We ran PET-OMAD-S (machine-learned potential) on CdSbAs (space group P3m1, #156) (remark: without LO-TO splitting) and found that its ω_max(Γ) is 158 cm⁻¹.
When HfTiCoNi intermetallic (space group Amm2, #38) is calculated with SevenNet-0 (machine-learned potential) (remark: without LO-TO splitting), the ω_max(Γ) is 235 cm⁻¹.